Computed values

Co2Ni3Si10 [No. 166], +1.6% biaxial strain in the (0001) plane, other dimensions held | PBEsol | mean nearest-neighbour (NN) spacing 2.303 angstrom | d_min(Ni–first shell) 2.316 angstrom | maximum first-shell bond length around nickel 2.412 angstrom
Sn2Pb2S3Te, 2D slab | HSE06@PBE (remark: doubtful) | electron affinity χ 2.7 eV
Pb2ZrTiO6 [No. 25] | PBE (remark: doubtful) | conduction-band effective mass 1.04 m0
HfZrO4 [No. 115], on the lattice of HfTiO4 | LDA (remark: doubtful: the result may have an error that comes from the set-up or the analysis) | conduction-band effective mass 0.86 m0
AlGa5Se6, sheet, +0.75% biaxial strain in its plane | PBEsol (remark: doubtful) | electron affinity χ 4.1 eV
Fe7Co [No. 10] | MACE-MPA-0 (machine-learned potential) | Voigt–Reuss–Hill shear modulus 99.45 GPa | Young's modulus (Voigt–Reuss–Hill average) 258.1 GPa
Na2HCl [R-3m] | PBE | conduction-band effective mass 0.53 m0
Pd3PtSe4S4 [P-1], +1.5% biaxial strain in the (001) plane | PBEsol | cell parameter a 5.642 angstrom | unit cell dimension b 5.770 angstrom | cell parameter along the c axis 7.331 angstrom | ρ_calc 6.674 g/cm3 | mean nearest-neighbour (NN) spacing 2.297 angstrom | d_min(S–first shell) 2.101 angstrom
InGaSe2 [No. 156] | PET-MAD-S 1.6+D3(BJ) (machine-learned potential) | V/N 27 Å³ per atom
Sr2TiVO6 [No. 123], +1.6% biaxial strain in the (100) plane | MACE-MPA-0 (machine-learned potential) | E_strain 6.177 meV atom⁻¹ | average in-plane normal stress (+ tensile, − compressive) 4.976 GPa
bcc Fe [Im-3m], started as Fmmm | PBE | compression modulus 192 GPa; vs experiment: bulk modulus = 168.3 GPa (300 K)
Mo3CrN4 [No. 164], +0.8% uniaxial strain along [1-100] | MACE-MPA-0 (machine-learned potential) | V/N 10 Å³ per atom
ZrWMo [No. 74], -0.5% biaxial strain in the (001) plane | PBEsol | maximum first-shell bond length around molybdenum 2.671 angstrom | lattice strain Δd/d0 of the (001) planes 0.558 %
HgMg3S2Se2 [No. 35] | HSE06@PBE | theoretical band gap 2.5 eV
HfZrCl8 [No. 3], +1.5% shear strain between [100] and [010] | PBE+D3(BJ) | E_strain 0.196 meV atom⁻¹ | shear stress 0.160 GPa
PtPdNi2Si4 [Pm], -1.2% biaxial strain in the (100) plane | PBEsol | density of states within about 0.4 eV of the Fermi energy 0.270 states/eV per atom | E_strain 3.816 meV atom⁻¹ | average in-plane normal stress (+ tensile, − compressive) -3.652 GPa
Al2SeS, 2D slab | PBEsol | theoretical minimum vertical band gap 2.591 eV
NaCsGeBr6 [No. 216] | PET-MAD-S 1.6 (machine-learned potential) | E_f -1.2 eV per atom
HfWN2 [P-3m1], +0.5% biaxial strain in the (10-10) plane | SevenNet-l3i5 (machine-learned potential) | V/N 11 Å³ per atom
ScTaO4 [P-4m2] | SevenNet-0 (machine-learned potential) (remark: without LO-TO splitting) | highest-frequency Γ mode without LO–TO splitting 668 cm-1
CaTi2S4 [No. 74] | PBEsol | E_f -1.4 eV per atom
NaAg2SbS4 [No. 121], at 6 GPa | PBE | V/N 21 Å³ per atom
HfO2 [P42/nmc] | WC | theoretical band gap 4.6 eV; vs experiment: HfO2 (phase not stated): band gap = 5.6 eV
La2RuAlO6 [No. 123] | MACE-MPA-0 (machine-learned potential) | elastic constant C44 42.72 GPa